Calculated properties

a single Ru adatom on Cu(100) with Ru in a quarter of its top layer | PBEsol (remark: the same calculation in r2SCAN+rVV10 missed its lab check on metal adatoms; the added element's arrangement is assumed) | adsorption energy from the free atom (negative if bound) -5.633 eV
single Cu adatom on Mo(110) with Co in a quarter of its top layer | RPBE (remark: the same calculation in r2SCAN+rVV10 missed its lab check on metal adatoms; the added element's arrangement is assumed) | adsorption energy from the free atom (negative if bound) -3.011 eV
individual Ru ad-atom on Ru(0001) whose topmost layer has one in four atoms replaced by Ti | r2SCAN+rVV10 (remark: this method missed its lab check on metal adatoms; the added element's arrangement is assumed) | adsorption energy from the free atom (negative if bound) -5.684 eV
a single Mo adatom on W(110) with Pd in a quarter of its top layer | RPBE (remark: the same calculation in r2SCAN+rVV10 missed its lab check on metal adatoms; the added element's arrangement is assumed) | adsorption energy from the free atom (negative if bound) -4.926 eV
nitrogen adatom on tantalum (110) | RPBE (remark: not checked against measurements) | adsorption energy from the free atom (negative if bound) -7.791 eV